- FeSc2Zn in No. 123: DFT (r2SCAN) electronic density of states at the Fermi level N(EF) 0.92 per eV per atom
- AgAu2Zn6 in No. 12: DFT (r2SCAN) (remark: elastically unstable) elastic stiffness C44 19.3 GPa, elastic stiffness C55 25.8 GPa, elastic stiffness C66 28.4 GPa, elastic stiffness C15 -5.6 GPa, elastic stiffness C25 22.9 GPa, elastic stiffness C35 5.7 GPa
- C10H9N3O2 in No. 4: r2SCAN+rVV10 a-axis hole effective mass 1.8 mₑ, out-of-plane hole effective mass (⊥ ab) 11 mₑ
- PS2Se2Y in No. 2: r2SCAN+rVV10 hole density-of-states effective mass 5.7 mₑ, VB effective density of states at room temperature 3.4e+20 per cm³, ΔE(VB1–VB2) 0.10 eV
- N2SrZr in No. 166: DFT (r2SCAN) Zr NQCC (absolute value) 16.3 MHz, highest Zr NQR frequency 4.89 MHz, electric field gradient Vzz at N 0.192 ×10²¹ V/m², asymmetry parameter η of the N EFG tensor 0.00, N NQCC (absolute value) 0.095 MHz, highest N NQR frequency 0.071 MHz
- Mg3Rh4In in R-3m: DFT (r2SCAN) mean Bader atomic volume of magnesium 5.2 Å3, mean Bader atomic volume of rhodium 22.7 Å3, mean Bader atomic volume of indium 15.3 Å3
- BaGa2Pt5 in No. 71: DFT (r2SCAN) mean imaginary dielectric constant ε₂ due to interband transitions at wavelengths of 800 to 2500 nm 28
- FeUI6 in C2/m: r2SCAN+U+rVV10 hole mass 2° off the c-axis 5.7 mₑ, m*h,b 24 mₑ